| Compound | Space group | System | Theory | Remark | net magnetic moment μ [Bohr magnetons per atom] |
|---|---|---|---|---|---|
| Fe2Rh5Si | Pbam | - | r2SCAN+rVV10 | - | 1.23 |
| C$_{7}$H$_{7}$Cl$_{2}$CuN$_{7}$ | P$\bar{1}$, #2 | external pressure of 1.5 GPa | rVV10 | doubtful: the cell isn't fully relaxed | 0.04 |
| Rh$_{6}$CuNiAl$_{4}$ | I4/mmm, #139 | - | BEEF-vdW | - | 0.13 |
| CoPt$_{4}$ | I4/mmm, #139 | (001) plane strained biaxially by +0.8% | DFT (PBEsol) | - | 0.56 |
| GdH$_{3}$ | P6$_{3}$/mmc, #194 | ε$_{biax}$ = +2% in the (0001) plane, all other strains zero | PBEsol+SOC | - | 1.74 |
| Cr3Al4 | I4/mmm | -1.6% biaxial strain in the (001) plane | DFT-LDA | - | 0.25 |
| CaLaFe4Pb4 | P4/mmm | - | MS-PBEl | - | 1.11 |
| NiGaO$_{3}$ | P6$_{3}$/mmc, #194 | in the unit cell of MnGaO$_{3}$ | WC | - | 0.20 |
| Ru$_{6}$CoNi$_{3}$ | P4mm, #99 | - | r2SCAN meta-GGA | - | 0.24 |
| FeCo$_{4}$Pt$_{6}$Mn | Pmm2, #25 | - | vdW-DF2 | - | 1.23 |
| U3ReO12 | Im-3m | +0.75% biaxial strain in the (110) plane | LDA+U | - | 0.06 |
| Co$_{2}$CrGaO$_{6}$ | R3, #146 | (0001) plane strained biaxially by -1.6% | DFT (PBEsol) | - | 0.30 |
| MoSnS$_{2}$Te$_{2}$ | P$\bar{3}$m1, #164 | in the unit cell of ZrSnS$_{2}$Te$_{2}$ | rev-vdW-DF2 | - | 0.35 |
| CsUAuS$_{3}$ | Cmcm, #63 | - | r2SCAN meta-GGA | doubtful: the cell isn't fully relaxed | 0.33 |
| V$_{4}$O$_{5}$ | I4/m, #87 | in the unit cell of Ti$_{4}$O$_{5}$ | r2SCAN meta-GGA | - | 1.09 |
| Co$_{2}$Pt | Cmcm, #63 | -3.6% strain along [100], no Poisson relaxation | DFT (PBEsol) | - | 1.26 |
| Ca2RuSbO6 | C2/m | on the lattice of Ca2RuBiO6 | HSE06 hybrid DFT | - | 0.10 |
| Sc7V2Te2 | Imm2 | - | DFT (PBEsol) | - | 0.39 |
| CoSnO3 | R-3 | -1% uniaxial strain along [0001] | BEEF-vdW | - | 0.60 |
| Y2CoNi | P4/mmm | - | DFT (PBEsol) | - | 0.11 |
| Fe$_{3}$Co$_{2}$PtNi$_{2}$ | Fmmm, #69 | - | r2SCAN meta-GGA | doubtful: it relaxed to a cell whose proportions differ from the given one's by over 8% | 1.80 |
| FeCo$_{2}$Ga$_{3}$ | P4/mmm, #123 | (001) plane strained biaxially by +2% | r2SCAN meta-GGA | - | 0.46 |
| Ba3SrFe2Se9 | P3m1 | at 6 GPa | SOGGA | not the ground state | 0.04 |
| ErAlSi$_{2}$ | P$\bar{3}$m1, #164 | - | HISS | - | 0.75 |